Simulation summary

TaHg2BiO3F3 (space group Pc) by r2SCAN+rVV10 => mass density 9.83 g/cm3, E_compound − E_competing phases 52 meV atom⁻¹, cohesive energy per atom 4.53 eV/atom, DOS at E_F 0.05 per eV per atom
Zr2ScB2N2 (space group R-3m) by optB86b-vdW => mass density 5.95 g/cm3, E_compound − E_competing phases 29 meV atom⁻¹, DOS at E_F 0.16 per eV per atom
Po3Se4 (space group C2/c) by r2SCAN+rVV10 => mass density 7.74 g/cm3, E_compound − E_competing phases 68 meV atom⁻¹, cohesive energy per atom 2.59 eV/atom, DOS at E_F 0.41 per eV per atom
BeB2CN4 (space group Pmn2_1) by DFT-r2SCAN => mass density 3.41 g/cm3, cohesive energy per atom 6.26 eV/atom
Ta-Nb-In-Bi compound TaNb5InBi (space group Pmm2) by DFT-PBEsol => mass density 10.87 g/cm3, E_compound − E_competing phases 50 meV atom⁻¹, DOS at E_F 1.45 per eV per atom
beryllium aluminum oxide Be2Al2O5 (space group Cm) by DFT-r2SCAN => mass density 2.87 g/cm3, E_compound − E_competing phases 160 meV atom⁻¹, cohesive energy per atom 6.24 eV/atom
scandium tungsten oxide ScWO4 (space group Cmmm) by r2SCAN+U => mass density 6.93 g/cm3, E_compound − E_competing phases -14 meV atom⁻¹
Ba(IO3)2 (space group P21) by r2SCAN+rVV10 => mass density 4.97 g/cm3, cohesive energy per atom 3.58 eV/atom; vs lab value: Ba(IO3)2 (C2/c): density = 5.23 g/cm³ (293 K)